Computed values

Q: What does PBE give for ordered Mg0.5Zn0.5O (space group P3m1, #156)?
A: The V/N is 12 Å^3/atom.

Task: estimate the MACE-MPA-0 (machine-learned potential) result for HfNb3Si3Ge (space group Pm, #6).
Answer: V/N 16 Å^3/atom

Q: What does PBEsol give for Mg2Ni (space group P6222) (at 20 GPa)?
A: The V/N is 14 Å^3/atom.

Task: estimate the PET-OMat-S+D3(BJ) (machine-learned potential) result for In6Ga2Se5S3 (space group Pm) (-2.4% biaxial strain in the (001) plane).
Answer: V/N 26 Å^3/atom

Q: What does SevenNet-l3i5 (machine-learned potential) give for Mg10TlGa (space group C2, #5)?
A: The V/N is 22 Å^3/atom.

Q: What does PET-OMat-S (machine-learned potential) give for ordered Sn0.5Ge0.25Si0.25 (space group Pmm2, #25) (-0.5% biaxial strain in the (001) plane)?
A: The V/N is 29 Å^3/atom.

Q: What does PBE give for HfAu2 (space group I4/mmm)?
A: The V/N is 19 Å^3/atom.

Task: estimate the r2SCAN result for PbAl7 (space group R-3m, #166).
Answer: V/N 18 Å^3/atom

Task: estimate the PBEsol result for PbZnSSe (space group P4/mmm).
Answer: V/N 22 Å^3/atom

Task: estimate the r²SCAN+rVV10 result for ordered ZnSe0.25S0.75 (space group P-43m, #215).
Answer: V/N 20 Å^3/atom

Q: What does PET-OMat-S (machine-learned potential) give for GaSbP2 (space group P-4m2)?
A: The V/N is 25 Å^3/atom.

Task: estimate the PET-MAD-S 1.6+D3(BJ) (machine-learned potential) result for KCsClI (space group P4/mmm, #123) (at 2 GPa).
Answer: V/N 40 Å^3/atom

Q: What does PBE give for Ga4As3 (space group R-3m, #166)?
A: The V/N is 20 Å^3/atom.

Task: estimate the GFN1-xTB (tight binding) result for GeSi2 (space group C2/m, #12) (+1.2% uniaxial strain along [100]).
Answer: V/N 23 Å^3/atom

Q: What does LDA give for CrS2 (chromium disulfide) (space group Fd-3m, #227) (started as Fd-3m)?
A: The V/N is 16 Å^3/atom.

Task: estimate the PBE result for In4AlAsSb4 (space group R3m).
Answer: V/N 34 Å^3/atom

Task: estimate the PET-OMat-S (machine-learned potential) result for Ag3Cu2NiSn2 (space group Amm2) (-2.25% biaxial strain in the (010) plane).
Answer: V/N 17 Å^3/atom

Q: What does SevenNet-0 (machine-learned potential) give for Al6P4AsSb (space group Cm, #8)?
A: The V/N is 22 Å^3/atom.

Q: What does MACE-MPA-0 (machine-learned potential) give for CSiO4 (space group P21, #4)?
A: The V/N is 11 Å^3/atom.

Task: estimate the SevenNet-l3i5 (machine-learned potential) result for K2CuPCl6 (space group Fm-3m, #225).
Answer: V/N 25 Å^3/atom

Q: What does PBE+U give for SrMgFeF6 (space group P-31c, #163)?
A: The V/N is 15 Å^3/atom.

Task: estimate the PBE result for Si3C (space group R3m, #160) (-3% uniaxial strain along [1-100]).
Answer: V/N 14 Å^3/atom

Task: estimate the PET-OMAD-S (machine-learned potential) result for Nb2S5 (space group I4/mmm, #139).
Answer: V/N 34 Å^3/atom

Task: estimate the PET-OMat-S (machine-learned potential) result for Ti4WCN4 (space group P3m1, #156).
Answer: V/N 10 Å^3/atom

Task: estimate the rev-vdW-DF2 result for TiSnS3Se (space group P3m1, #156).
Answer: V/N 21 Å^3/atom

Task: estimate the PET-OMAD-S (machine-learned potential) result for InNaO (space group P4/mmm, #123) (+2.4% biaxial strain in the (001) plane).
Answer: V/N 17 Å^3/atom

Task: estimate the r2SCAN result for Ge3HfO8 (space group C2/m, #12).
Answer: V/N 10 Å^3/atom

Q: What does PET-OMat-S (machine-learned potential) give for Hg2SeTe (space group P3m1)?
A: The V/N is 34 Å^3/atom.

Task: estimate the SevenNet-l3i5 (machine-learned potential) result for LiFeS2O8 (space group C2/m, #12).
Answer: V/N 12 Å^3/atom

Task: estimate the PBE result for SrHfO3 (strontium hafnate) (space group P4mm, #99).
Answer: V/N 14 Å^3/atom

Task: estimate the PBEsol result for SnSi5Ge6 (space group P3m1) (-3% biaxial strain in the (0001) plane).
Answer: V/N 21 Å^3/atom

Task: estimate the r2SCAN result for ordered AlP0.8As0.2 (space group I-4, #82) (-1.2% uniaxial strain along [001]).
Answer: V/N 21 Å^3/atom